DFT results

Crystal; Space group; System; Method; Remark; Quadrupole coupling eQVzz/h of ¹⁷O [MHz]; Net spin on the atom (in its Voronoi cell) [electrons]
alpha-Al₂O₃; R3̄c, #167; substitutional Ru on the Al site (RuAl), charge -2, spin 1/2, about C1 symmetry, nucleus: O with 3 Al at 1.75 to 1.90 Å and 1 Ru at 2.30 Å, 2.3 Å from the atom with the most spin; r2SCAN on HSE06 geometries; this charge is never the stable one; 2.37; 0.094
baddeleyite-type HfO₂; -; W–vacancy complex (WHf–VHf), charge -3, spin 1/2, about C1 symmetry, nucleus: O with 3 Hf at 2.08 to 2.27 Å and 1 W at 2.31 Å, 2.31 Å from the atom with the most spin; r2SCAN on HSE06 geometries; -; -1.20; 0.027
m-ZrO₂; -; Ge–Sr complex (GeZr–SrZr), charge -1, spin 1/2, about C1 symmetry, nucleus: O with 1 O at 2.12 Å and 3 Zr at 2.13 to 2.16 Å, with the most spin; r2SCAN on HSE06 geometries; this charge is never the stable one; -6.82; 0.487